Task: estimate the HISS result for a Fe dopant on a Co site (Fe_Co) (8-fold site) in Al8 Co3 Cu2 (Cmmm) (1-in-6 replacement).
Answer: near-Fermi-level density of states (DOS, window half-width ≈ 0.4 eV) 0.236 states/eV per atom

Q: What does r²SCAN+SOC give for a Mg dopant on an In site (Mg_In) in In2 Ru1 (P4/mmm) (1-in-16 replacement)?
A: The near-Fermi-level density of states (DOS, window half-width ≈ 0.4 eV) is 0.454 states/eV per atom.